Computed values

An ordered monolayer of the thiol C12H10S (R-SH → RS* + H*, R = biphenyl-4-yl, H* on a surface anion) on bare AlN(10-10) (4.32 molecules per nm², 2 per cell) was studied in BEEF-vdW on rev-vdW-DF2 geometries (remark: this kind of calculation missed its lab check; such changes were mostly too negative), where its surface-dipole contribution to the work function change on coating (vacuum-level step, no band bending) equals -0.51 eV.
A H–Ge defect pair (H_i–Ge_C) in cubic carbon (No. 227) (total spin moment of 0 μB in the +1 charge state and 1 μB in the 0 charge state) was studied in DFT (r2SCAN) (remark: it has rearranged away from the named sites; the pair isn't bound at some charges; such values missed their lab check), where its emission bandwidth at 0 K for electron capture by a center of charge +1 equals 0.51 eV and its PL band width W(0 K) for hole capture by the 0 state equals 0.17 eV.